Computed values

According to r²SCAN, RbInSe2 (C2/c) has a density of 4.37 g/cm³, an energy above competing phases of -69 meV/atom and a cohesive energy of 3.18 eV/atom.

At the r²SCAN level, ReCoP (Pnma) shows a density of 13.04 g/cm³, an energy above competing phases of 83 meV/atom, a cohesive energy of 5.52 eV/atom and a states at Fermi level of 0.35 per eV per atom.

According to r²SCAN, LiZr2TaN4 (P4/mmm) has a density of 8.11 g/cm³, an energy above competing phases of 71 meV/atom, a cohesive energy of 6.58 eV/atom and a states at Fermi level of 0.17 per eV per atom.

At the r²SCAN level, HfKS4Y (Pmma) shows a density of 3.80 g/cm³ and a cohesive energy of 5.27 eV/atom.

According to r²SCAN, Ba5Nb5O14 (P2/m) has a density of 6.63 g/cm³, an energy above competing phases of 69 meV/atom, a cohesive energy of 6.39 eV/atom and a states at Fermi level of 0.26 per eV per atom.

According to r2SCAN+rVV10, CsHf8Nb8Sb9Si16Te7 (Cm) has a density of 7.05 g/cm³, an energy above competing phases of 44 meV/atom, a cohesive energy of 5.28 eV/atom and a states at Fermi level of 0.23 per eV per atom.

At the r²SCAN level, Bi8La10O27 (P1) shows a density of 7.10 g/cm³, an energy above competing phases of 3 meV/atom and a cohesive energy of 5.65 eV/atom.

According to r2SCAN+rVV10, Al2CrSe4 (C2/m) has a density of 4.28 g/cm³, an energy above competing phases of 41 meV/atom and a cohesive energy of 4.03 eV/atom.

At the r²SCAN level, Cu3AsS4 (P-43m) shows a density of 4.50 g/cm³, an energy above competing phases of 37 meV/atom, a cohesive energy of 3.57 eV/atom and a states at Fermi level of 0.24 per eV per atom. Experimentally, Cu3AsS4 (enargite, Pmn21) has a density of 4.4 g/cm³ (specific gravity).

According to r²SCAN, BeSi30N40 (Pm) has a density of 3.21 g/cm³, an energy above competing phases of 55 meV/atom and a cohesive energy of 5.95 eV/atom.

According to r²SCAN, O3Pb2 (R-3) has a density of 8.61 g/cm³ and a cohesive energy of 3.91 eV/atom. Experiment gives O3Pb2 (monoclinic, P21/c) a density of 10.05 g/cm³.

At the r2SCAN+rVV10 level, PbSSeSr (P4/mmm) shows a density of 5.98 g/cm³, an energy above competing phases of 19 meV/atom and a cohesive energy of 4.27 eV/atom.